DFT results

## Ca5Ge3O11 [P-1]
DFT-r2SCAN results
net magnetic moment: 0.0 μB/atom

## YSc7Al24N32 [Cmm2]
r2SCANh results
net magnetic moment: 0.0 μB/atom

## RbTlZrSe3 [P2_1/m]
r2SCAN+rVV10 results
net magnetic moment: 0.0 μB/atom

## LuBi15Nb16O64 [P1]
DFT-r2SCAN results
net magnetic moment: 0.0 μB/atom

## Ag2MgTe2 [P-3m1]
r2SCAN+rVV10 results
net magnetic moment: 0.0 μB/atom

## InNbO3 [Fd-3m]
DFT-HSE06 results
net magnetic moment: 0.0 μB/atom

## PbMg28Cd2ZnO32 [I4/mmm]
r2SCANh results
net magnetic moment: 0.0 μB/atom

## BiGeTe3 [R-3]
r2SCAN+rVV10 results
net magnetic moment: 0.0 μB/atom